Calculations on ordered Hf0.5Ti1.5P in I4mm, #107 with HSE yield a compression modulus of 167 GPa.
Calculations on Ru3 Si3 V2 W1 in Amm2, #38 with PET-OMat-S (machine-learned potential) yield a compression modulus of 217 GPa.
Calculations on Cu1 Fe1 Si1 in P63/mmc, #194 with PET-OMat-S (machine-learned potential) (remark: not the ground state) yield a compression modulus of 151 GPa.
With HSE, we obtain for C3 N3 Nb2 W4 in P3m1, #156 a compression modulus of 385 GPa.
With PET-MAD-S 1.6 (machine-learned potential), we obtain for Ir1 Mo3 Ta4 in Pmmm, #47 a compression modulus of 197 GPa.
Calculations on CsCl-type USb with PET-OMat-S (machine-learned potential) yield a compression modulus of 75 GPa. Experiment gives it a bulk modulus of 84 GPa (8-coordinate, high-pressure phase).
Calculations on ordered Ta0.75Nb0.25Mo in P4/mmm, #123 with PET-OMat-S (machine-learned potential) yield a compression modulus of 220 GPa.
With r²SCAN, we obtain for Fe8 Mn1 Ni3 in Pmmm, #47 (on the lattice of MnFe8Pd3) a compression modulus of 93 GPa.
Calculations on AgAlSnO4 in I-4 with MACE-MPA-0 (machine-learned potential) yield a compression modulus of 43 GPa.
Calculations on Mg2 S2 Sn1 Te1 in P3m1, #156 with PET-MAD-S 1.6 (machine-learned potential) yield a compression modulus of 54 GPa.
Calculations on Cd2 Mg1 Y2 Zn2 in P1, #1 with PET-OMat-S (machine-learned potential) yield a compression modulus of 56 GPa.
With MACE-MPA-0 (machine-learned potential), we obtain for B2 Nb1 in P6/mmm, #191 (on the lattice of WB2) a compression modulus of 315 GPa.
Calculations on Pd1 Rh1 Ti6 in Pm-3, #200 (on the lattice of V6RhPd) with GGA-PBEsol yield a compression modulus of 274 GPa.
With MACE-MPA-0 (machine-learned potential), we obtain for Cr1 F2 O1 in P4/mmm, #123 (remark: not the ground state) a compression modulus of 80 GPa.
With GGA-PBEsol, we obtain for Ir2PtCu in P4/mmm a compression modulus of 291 GPa.
With GGA-PBEsol, we obtain for C4 Ti1 V2 W1 in C2/m, #12 a compression modulus of 328 GPa.
Calculations on C6H8B2Te4 in P-1 with rVV10 yield a compression modulus of 11 GPa.
With GGA-PBEsol, we obtain for Y6Cu2ZnAg3 in I4mm a compression modulus of 75 GPa.
With MACE-MPA-0 (machine-learned potential), we obtain for Pt4 Ti5 W1 in P4/mmm, #123 a compression modulus of 180 GPa.
With SevenNet-l3i5 (machine-learned potential), we obtain for Au2 In1 La1 Zn2 in C2/m, #12 a compression modulus of 74 GPa.
With r²SCAN, we obtain for Al2 S4 Sr1 in I422, #97 a compression modulus of 40 GPa.
With DFT-LDA, we obtain for Ag4 Bi1 Pb1 in F-43m, #216 a compression modulus of 94 GPa.
Calculations on KCoO2 in P63/mmc with PET-OMat-S (machine-learned potential) yield a compression modulus of 122 GPa.
With GGA-PBEsol, we obtain for As5 Cu4 Y2 in I4/mmm, #139 a compression modulus of 103 GPa.
Calculations on As4 Cd1 Ga2 Ge1 in I-42m, #121 with GGA-PBEsol yield a compression modulus of 65 GPa.
Calculations on CaPt2GeSi in P4/nmm with r²SCAN yield a compression modulus of 127 GPa.
Calculations on Hf1 Rh5 in Cmmm, #65 with MACE-MPA-0 (machine-learned potential) yield a compression modulus of 226 GPa.
With GGA-PBEsol, we obtain for Hf1 Si4 W1 Zr2 in Pmm2, #25 (on the lattice of HfWTi2Si4) a compression modulus of 218 GPa.
Calculations on HfRuI6 in P-31m with r²SCAN+rVV10 yield a compression modulus of 14 GPa.
Calculations on Ag1 Cl3 K1 in C2/c, #15 with PET-OMat-S (machine-learned potential) (remark: doubtful: it relaxed to a cell whose proportions differ from the given one's by over 8%) yield a compression modulus of 11 GPa.
With SevenNet-0 (machine-learned potential), we obtain for Cd1 Ga2 O4 in R3m, #160 a compression modulus of 155 GPa.
Calculations on Sb1 Sn1 V6 in Pm-3, #200 with r²SCAN yield a compression modulus of 181 GPa.